MoP (Pnma, no. 62) | DFT (r2SCAN) | formation energy -0.61 eV per atom
SnPbSe2, atomically thin sheet | DFT-LDA (remark: doubtful) | ionization energy 5.90 eV
CaLaTeSe (P4/mmm), 1 + 1 superlattice | DFT (PBEsol) | volume 29.5 Å³ per atom
AuAgRb2C4 (Pmmm, no. 47), 1:1 superlattice | PET-OMAD-S (machine-learned potential) | formation energy 0.37 eV per atom